Calculated properties

## Y3LuCo4 in Cm, No. 8
PBEsol results
volume: 18.9 Å³ per atom